DFT results

Heusler Pd2ZrSn was studied in r²SCAN (remark: elastically unstable), where its C11 equals 153 GPa, its C12 equals 158 GPa and its C44 equals 67.4 GPa.
Cu2Au2Zn (space group C2/m) was studied in r²SCAN, where its ε2^inter(3 eV) equals 8.5 and its ε2^inter(5 eV) equals 4.7.
CsCl-type PdBe was studied in r²SCAN, where its free-carrier plasma energy without interband screening equals 7.30 eV, its lowest plasmon frequency equals 15.68 eV, its LSPR quality factor −ε′/ε″ (λ = 633 nm) equals 0.73, its solar absorptivity of the opaque material equals 32 %, its T_vis of a 10 nm film equals 40 % and its interband ε2 averaged over 800–2500 nm equals 18.
GdCo12B6 (space group R-3m) was studied in r²SCAN, where its per-atom electron population of the occupied Gd(5d) states equals 2.1, its DOS-weighted average of E − EF over occupied Gd 5d states equals -3.03 eV, its per-atom electron population of the occupied Gd(4f) states equals 7.0, its DOS-weighted average of E − EF over occupied Gd 4f states equals -5.17 eV, its per-atom electron population of the occupied Co(3d) states equals 7.8 and its DOS-weighted average of E − EF over occupied Co 3d states equals -2.33 eV.
Within r²SCAN, PdGe14Si17 (space group Pm) is found to have a volume of 21.1 Å³/atom.
CuNbO3 (space group R-3c) was studied in r²SCAN, where its C11 equals 353 GPa, its C12 equals 199 GPa, its C13 equals 172 GPa, its C33 equals 287 GPa, its C44 equals 72.6 GPa and its C14 equals -48.9 GPa.
Within r²SCAN, Eu2Nb2O7 (space group C2/m) is found to have a Js of 0.86 T.
Fr2RaP2O6 (space group R-3m) was studied in HSE06, where its computed energy band gap equals 5.37 eV.
In4As3Se (space group I-42m) was studied in r2SCAN+rVV10, where its mean atoms-in-molecules (AIM) charge on In equals 0.81 e, its mean atoms-in-molecules (AIM) charge on As equals -0.80 e and its mean atoms-in-molecules (AIM) charge on Se equals -0.85 e.
Mo3MnB4 (space group Pm) was studied in r²SCAN, where its resistivity–mean free path product along the worst axis equals 24.4 ×10⁻¹⁶ Ω m².
Within r²SCAN, AgPd2Te3 (space group P-3m1) is found to have a nearest-neighbour bond length d(Pd–Te) of 2.61 Å and a nearest-neighbour bond length d(Ag–Pd) of 2.88 Å.
HoAgTe2 (space group P-421m) was studied in r2SCAN+rVV10, where its formation energy equals -1.07 eV per atom.